Compound; Symmetry; Theory; Energy of formation [eV/atom]; measured
ZrGeAs; P4/nmm; r2SCAN+rVV10; -0.8; -
NaSrBi2O6; Pmc21; DFT (PBEsol); -1.6; -
scheelite TmVO4; -; DFT (r2SCAN); -3.3; -
Li2CaSiSe4; I-42m; DFT (r2SCAN); -1.3; -
Mg(OH)2; R-3m; r2SCAN+rVV10; -1.9; Mg(OH)2 (brucite, P-3m1): formation enthalpy = -924.66 kJ/mol, or -1.9167 eV/atom (298.15 K)
Na2Ca3Pd8Pb3; Pm-3m; r2SCAN+rVV10; -0.4; -
Er2Rh2ZnGa3; Cm; DFT (r2SCAN); -0.8; -
Hf3Mn3BAs2; P-62m; DFT (r2SCAN); -0.7; -
Ca2SbBr; Fm-3m; DFT (PBEsol); -1.3; -
Mn3InC; Pm-3m; DFT (PBEsol); 0.0; -
Na8AuSc7O16; C2/m; DFT (r2SCAN); -2.8; -
NaAlS2; P63mc; r2SCAN+rVV10; -1.2; -